Simulation summary

Q: What does r2SCAN with HSE06 band edges give for interstitial Ru in 4H-SiC in P63mc (remark: a lower state may be missing; a charge may not be stable)?
A: The ZPL energy for hole capture by the +1 charge state is 2.19 eV, the lattice reorganization energy λ (h⁺ capture, initial q = +1) is 0.28 eV, the avg. phonon energy (h⁺ capture at q = +1) is 93 meV, the S (Huang–Rhys, lower bound) for h⁺ capture at q = +1 is 3.0, the ΔEb (classical, nonradiative hole capture, q = +1) is 3.33 eV and the emission FWHM at 300 K for hole capture in charge state +1 is 0.39 eV.

Q: What does HSE06 give for a Ni interstitial (Ni_i) in cubic boron nitride (remark: a lower state may be missing; this method missed its lab check on levels)?
A: The E_ZPL (electron capture, initial charge +1) is 3.87 eV, the Franck-Condon shift dFC for capture of an electron by a center of charge +1 is 1.24 eV, the average vibrational quantum for electron capture by a centre of charge +1 is 87 meV, the lower limit of the Huang-Rhys parameter for electron capture at q = +1 is 14.3, the classical energy barrier to non-radiative electron capture by the defect in charge state +1 is 1.40 eV and the emission peak energy for radiative electron capture in charge state +1 is 2.63 eV.

Q: What does HSE06 give for a Mg interstitial (Mg_i) in HZO in P-1 (ordered phase of the alloy) (remark: the carriers may be the host's own; a lower state may be missing; a charge may not be stable; this method missed its lab check on levels)?
A: The ZPL energy for hole capture by the +1 charge state is 4.77 eV, the lattice reorganization energy λ (h⁺ capture, initial q = +1) is 1.10 eV, the photoluminescence peak energy for radiative recombination of a valence-band hole with the defect in charge state +1 is 3.67 eV and the emission FWHM at 300 K for hole capture in charge state +1 is 0.68 eV.

Q: What does r2SCAN with HSE06 band edges give for K on C's site in C in Fd-3m?
A: The E_ZPL (electron capture, initial charge +1) is 3.03 eV, the Franck-Condon shift dFC for capture of an electron by a center of charge +1 is 0.21 eV, the average vibrational quantum for electron capture by a centre of charge +1 is 73 meV, the lower limit of the Huang-Rhys parameter for electron capture at q = +1 is 2.9, the classical energy barrier to non-radiative electron capture by the defect in charge state +1 is 9.32 eV and the emission FWHM at 300 K for electron capture in charge state +1 is 0.31 eV.

Task: estimate the HSE06 result for Mn at the Sn position (MnSn) in rutile tin dioxide in P42/mnm (remark: this method missed its lab check on levels).
Answer: ZPL energy for hole capture by the -1 charge state 2.34 eV, lattice reorganization energy λ (h⁺ capture, initial q = -1) 1.04 eV, avg. phonon energy (h⁺ capture at q = -1) 68 meV, S (Huang–Rhys, lower bound) for h⁺ capture at q = -1 15.3, ΔEb (classical, nonradiative hole capture, q = -1) 0.41 eV and photoluminescence peak energy for radiative recombination of a valence-band hole with the defect in charge state -1 1.30 eV

Q: What does HSE06 give for a Cu interstitial (Cu_i) in anatase titanium dioxide in I41/amd (remark: a lower state may be missing; this method missed its lab check on levels)?
A: The E_ZPL (electron capture, initial charge +3) is 2.39 eV, the Franck-Condon shift dFC for capture of an electron by a center of charge +3 is 1.14 eV, the average vibrational quantum for electron capture by a centre of charge +3 is 79 meV, the lower limit of the Huang-Rhys parameter for electron capture at q = +3 is 14.5, the classical energy barrier to non-radiative electron capture by the defect in charge state +3 is 0.34 eV and the emission peak energy for radiative electron capture in charge state +3 is 1.25 eV.